Q: What does r2SCAN+rVV10 give for the reaction Ge2H6(g) → Ge2H5* + H* (dissociative adsorption) at two bonded surface atoms (bare Si and bare Si) on otherwise hydrogen-covered silicon (110) surface (1.25 nm² surface cell)?
A: The Ge-Si distance at the transition state (a bond that the reaction forms) is 2.97 Å, the H-Si distance at the transition state (a bond that the reaction forms) is 1.88 Å, the Ge-H distance at the transition state (a bond that the reaction breaks) is 1.74 Å and the lower bound on the transition state's imaginary frequency is 498 cm-1.

Q: What does ωB97M-V//ωB97X-D3(BJ) give for the gas-phase dissociative electron attachment e⁻ + Ir(Me-amd)(cod) → Ir(cod) + Me-amd⁻ (Me-amd: N,N'-dimethylacetamidinato, cod: 1,5-cyclooctadiene) (remark: not checked against measurements)?
A: The thermochemical threshold energy at 0 K is 3.15 eV.

Q: What does PBEsol give for B-Lu co-doped wurtzite AlN with 8.33% B and 8.33% Lu on the cation sites (single-domain, fully relaxed Al$_{40}$B$_4$Lu$_4$N$_{48}$ supercell, one special quasi-random structure) (remark: not checked against measurements)?
A: The piezoelectric constant e33 is 1.67 C/m², the piezoelectric constant e31 is -0.57 C/m², the piezoelectric constant e15 is -0.33 C/m² and the piezoelectric constant e31,f of a clamped film is -1.21 C/m².

Task: estimate the r2SCAN result for Nb$_5$Te$_4$ (space group I4/m).
Answer: lattice constant a 10.367 Å and lattice constant c 3.722 Å
In the lab, it shows a = 10.231, c = 3.719 Å (Ti5Te4 type).